compound & functional & result \\
\hline
Ga$_3$InSb$_4$ strained by −1.2% & golden rule with model ε(q) on k·p from HSE with spin-orbit coupling, exact exchange interpolated by composition & log10 of the direct eeh Auger coefficient -28.65 cm⁶/s; log10 of the phononless hole Auger coefficient -27.40 cm⁶/s \\
GaIn3As3P at −2% strain & golden rule with model ε(q) on k·p from HSE with spin-orbit coupling, exact exchange interpolated by composition & log10 of the direct eeh Auger coefficient -29.71 cm⁶/s \\
GaSb at +1.3% strain & golden rule with model ε(q) on k·p from HSE with spin-orbit coupling, exact exchange interpolated by composition & log10 of the direct eeh Auger coefficient -29.13 cm⁶/s \\
GaInAs$_2$ strained by +1.4% & VASP (mBJ) & log10 of the direct eeh Auger coefficient -28.75 cm⁶/s; log10 of the phononless hole Auger coefficient -28.09 cm⁶/s; energy of the lowest X or L valley above the Γ valley 0.564 eV \\
InAs strained by +0.8% & golden rule with model ε(q) on k·p from HSE with spin-orbit coupling, exact exchange interpolated by composition & log10 of the direct eeh Auger coefficient -26.54 cm⁶/s; log10 of the phononless hole Auger coefficient -27.64 cm⁶/s \\